Simulation summary

[rSCAN] K2BeGeTe4 (I-4), +1% biaxial strain in the (001) plane: strain energy per atom = 0.911 meV per atom, ⟨σ∥⟩ (tension positive) = 0.456 GPa
[HSE06] hexagonal Ta3Nb2CN4 (P-6m2): near-Fermi-level density of states (DOS, window half-width ≈ 0.2 eV) = 0.204 states/eV per atom
[PBEsol] cubic NbVMn2 (Fm-3m) (remark: without LO-TO splitting): highest phonon wavenumber at q = 0 (without LO–TO splitting) = 280 1/cm
[PBEsol] triclinic Si5Ge3 (P1): atomic volume = 18.9 Å³ per atom
[PBEsol] rhombohedral InGa2Al2Sb5 (R3m): B0 = 50 GPa
[HSE06] orthorhombic BaO3 (Aea2), under 5 GPa pressure (remark: without LO-TO splitting): highest phonon wavenumber at q = 0 (without LO–TO splitting) = 987 1/cm
[HSE06] cubic Zn2PbO4 (Fd-3m), in the unit cell of Ni2PbO4: frequency of the lowest Γ-point optical mode (negative values denote imaginary frequencies) = 102.9 1/cm
[r2SCAN+D3(BJ)] trigonal SnPtS2Se2 (P3m1): E_f = -0.48 eV/atom
[r2SCAN+rVV10] monoclinic PdSnS4 (C2/m): E_f = -0.47 eV/atom
[SevenNet-l3i5 (machine-learned potential)] tetragonal Na2BaSrSb2 (P-4m2): E_f = -0.77 eV/atom
[r2SCAN+D3(BJ)] trigonal PtSSe (P3m1), under 2 GPa pressure: near-Fermi-level density of states (DOS, window half-width ≈ 0.4 eV) = 0.211 states/eV per atom
[DSH] rhombohedral ScInN2 (R-3m), under 10 GPa pressure: calculated minimum direct energy gap = 4.069 eV
[G0W0+BSE] AlN (F-43m), -1% uniaxial strain along [110]: refractive index n at 589 nm with electron-hole interaction = 2.195; vs experiment: unstrained AlN (P63mc): refractive index 2.15 (at 413.3 nm)
[MACE-MPA-0+D3(BJ) (machine-learned potential)] trigonal SrHgAsH (P3m1): G_VRH = 27.47 GPa, Young's modulus (Voigt–Reuss–Hill average) = 69.73 GPa, C11 = 103.2 GPa, C12 = 42.33 GPa, C13 = 30.16 GPa, C33 = 61.41 GPa
[Stillinger-Weber (force field)] rhombohedral Zn7S6Se (R3m): B0 = 82 GPa
[LDA+SOC] cubic Fr2KYCl6 (Fm-3m): frequency of the lowest Γ-point optical mode (negative values denote imaginary frequencies) = -41.22 1/cm
[r2SCAN] tetragonal LaRuRhP2 (I-4m2): near-Fermi-level density of states (DOS, window half-width ≈ 0.2 eV) = 0.374 states/eV per atom, ħω_p (directional average) = 3.933 eV, unscreened plasma energy in the basal plane = 3.827 eV, Drude plasma frequency for light polarized along c = 4.136 eV, ρ0λ averaged over transport directions = 18.34 10⁻¹⁶ Ω m², product of resistivity and electron mean free path in the ab plane = 20.27 10⁻¹⁶ Ω m²
[rVV10] trigonal Ti2SSe2Te (P3m1): C33 = 43.70 GPa, C44 = 11.46 GPa, ν (Hill average) = 0.260
[LDA] tetragonal YGaN2 (P-4m2): me* = 0.23 mₑ
[HSE06] cubic Mg7ZnSn4 (P-43m): E_f = -0.19 eV/atom
[r2SCAN] CoNi5 (P-62m): magnetization M = 0.91 μB/atom
[r2SCAN] trigonal MgCd2O3 (P-3m1), biaxially strained by -0.75% in the (0001) plane: atomic volume = 11.8 Å³ per atom
[SevenNet-0 (machine-learned potential)] hexagonal Zr2NbC (P-6m2): E_f = -0.41 eV/atom
[HSE06+D3(BJ)] monoclinic In3GaTe2SeS (Cm) (remark: without LO-TO splitting): highest phonon wavenumber at q = 0 (without LO–TO splitting) = 296 1/cm
[r2SCAN] monoclinic Ga3AlPSb3 (Cm), +2% biaxial (010) strain at constant perpendicular cell length: strain energy per atom = 9.499 meV per atom, ⟨σ∥⟩ (tension positive) = 2.736 GPa
[PBEsol] orthorhombic AgTlSe (Pnma): B0 = 54 GPa
[rVV10] cubic SbRh3 (Pm-3m): E_f = -0.18 eV/atom
[PBEsol] MgIn2SnO6 (R3) (remark: without LO-TO splitting): highest phonon wavenumber at q = 0 (without LO–TO splitting) = 611 1/cm
[r2SCAN] tetragonal Ca2ZnPtN (P4/mmm): product of resistivity and electron mean free path in the ab plane = 15.73 10⁻¹⁶ Ω m², out-of-plane (c-axis) ρλ product = 13.49 10⁻¹⁶ Ω m², ν (Hill average) = 0.279, aggregate compressional wave velocity VP = 4.581 km s⁻¹, polycrystalline shear wave velocity = 2.536 km s⁻¹, ΘD (elastic) = 320.4 K
[revTPSS] monoclinic Na2ScSbSe4 (P2/m) (remark: doubtful): me* = 0.33 mₑ
[MS-PBEl] hexagonal CaCo3B2 (P6/mmm): near-Fermi-level density of states (DOS, window half-width ≈ 0.2 eV) = 0.264 states/eV per atom
[PBEsol] Cu2YGaS4 (I-4), on the lattice of Cu2InGaS4 (remark: without LO-TO splitting): highest phonon wavenumber at q = 0 (without LO–TO splitting) = 366 1/cm